Computed values

Formula; Case; Method; Remark; q_Ga (IAO, ground state) [e]
non-crystalline Al2O3 layer over a non-crystalline InGaZnO4 underlayer; "Ga atom (bonded to 1 N at 1.78 Å and 2 O at 1.78 to 1.79 Å; bonded to the added N; 0.8 Å into the amorphous InGaZnO4 from the interface) at an O vacancy with 2 N in place of 2 O beside it (charge 0; 0.6 Å into the amorphous InGaZnO4 from the interface) in a stack"; HSE06 hybrid DFT; "one small model of the interface; includes a wider rearrangement of the stack"; 1.10